Simulation summary

tetragonal ZnLaRu₂Ge₂ [P4mm]
functional: PBEsol
minimum optical phonon frequency ω_min at the Γ point (imaginary modes negative): 91.31 cm^-1

monoclinic NaHS [P2₁/m], lattice parameters set to NaHSe values
functional: CAM-B3LYP
remark: without LO-TO splitting
top zone-centre optical mode: 2706 cm^-1

monoclinic RbHS [P2₁/m]
functional: HSEsol
calculated E_g: 4.18 eV

YScPd2Ga2 [P-3m1]
functional: MGGAC
calculated E_g: 0.00 eV

CSbO3 [R-3m]
functional: rVV10
electron effective mass m*: 0.38 m0

monoclinic InGaAl₂Sb₃As [Cm]
functional: LDA+SOC
calculated minimum direct band gap: 0.166 eV

monoclinic Mg₂HfTiN₄ [P2/m]
functional: PBEsol
θ_D from the mean sound velocity: 719.1 K

cubic Mn₃Ge [Fm-3m]
functional: MACE-MPA-0 (machine-learned potential)
minimum optical phonon frequency ω_min at the Γ point (imaginary modes negative): 160.1 cm^-1

hexagonal Ti₆AgSn [P-6m2]
functional: PET-OMat-S (machine-learned potential)
V/N: 17.7 Å3/atom

Zr2As [P-62m], on the lattice of Ti2As
functional: r2SCAN
mean NN distance: 2.593 Å
avg. 1NN shell distance (Zr site): 2.855 Å

hexagonal LiBeBi [P6₃mc]
functional: HSE06
calculated minimum direct band gap: 1.272 eV

monoclinic Zn₃NCl₂I [Pm]
functional: r2SCAN+rVV10
minimum optical phonon frequency ω_min at the Γ point (imaginary modes negative): 55.95 cm^-1

rhombohedral H₄GeNCl₃ [R3], under an applied pressure of 1 GPa
functional: MACE-MPA-0+D3(BJ) (machine-learned potential)
remark: without LO-TO splitting
top zone-centre optical mode: 3276 cm^-1

tetragonal In₄BP₅ [I-4m2]
functional: PBEsol
C33: 122.2 GPa
C44: 42.60 GPa
Poisson's ratio (Voigt–Reuss–Hill average): 0.304
Vickers hardness predicted by an empirical model: 5.186 GPa
aggregate compressional wave velocity V_P: 5.106 km s⁻¹
isotropic aggregate V_S: 2.709 km s⁻¹

ZrRu2Ge [P4/mmm]
functional: GAM
minimum optical phonon frequency ω_min at the Γ point (imaginary modes negative): 158.0 cm^-1

PdZn7 [Fm-3m]
functional: PET-OMAD-S (machine-learned potential)
remark: without LO-TO splitting
top zone-centre optical mode: 224 cm^-1